## strontium pyrotantalate (010) (space group No. 63)
DFT (r2SCAN) results
ionization energy: 6.75 eV